First-principles data

PBEsol predicts that Li2AuCuCd4 in R3m has a density of states N(E) averaged over approximately EF ± 0.2 eV of 0.281 states/eV per atom.

PBE+D3(BJ) predicts that hexagonal TaMoS2Se2 in P-6m2 (under uniaxial strain of +3% in the [1-100] direction) has a mean strain normal to the load axis of -0.520 %.